Calculations on ordered Hf$_{0.25}$Zr$_{0.75}$O$_2$ (Amm2) with LDA yield a calculated band-gap energy of 4.05 eV.
Calculations on In$_2$Ga$_3$AlN$_6$ (P3m1) with HSE06@PBE yield a calculated band-gap energy of 1.62 eV.
With PBE, we obtain for ordered Sn$_{0.5}$Si$_{0.5}$C (P3m1) (biaxial ε$_∥$ = -1.5%, (0001) plane) a calculated band-gap energy of 1.58 eV.
With PBE, we obtain for SnSi$_5$ (Amm2) (at the lattice parameters of GeSi$_5$) a calculated band-gap energy of 0.00 eV.